PBEsol run on dimerized Si(100) slab (2×1 reconstruction, one terminal H per dimer atom), band of the bend of CH bonded to two C and Ru (mixed with the C-C stretch of CH bonded to two C and Ru; the highest in wavenumber of 6 such; 2 modes per cell) at the reacting site after the step Si-H* + RuCp2 → Si-Ru(C5H5)* + CpH, supercell cross-section 1.2 nm² (remark: not checked against measurements; the product may have lower forms) finished: out-of-plane IR intensity per cell = 0.2 km/mol